Calculated properties

Within HSE06 on r²SCAN geometries, an O atom (bonded to 3 In; to 3 In and 1 Ga without the defect; 3.51 Å from the defect) at interstitial H (charge -1; as a hydroxyl; nearest metals Zn at 2.4 Å, Ga at 2.4 Å, Zn at 2.5 Å, In at 2.7 Å and In at 2.8 Å) in amorphous InGaZnO4 (remark: such values missed their lab check; a learned potential made the glass; metals trap two of the electrons, and in HSE06 such forms are almost never as stable as charge +1) is found to have a nuclear quadrupole coupling constant C_Q of ¹⁷O of 3.20 MHz.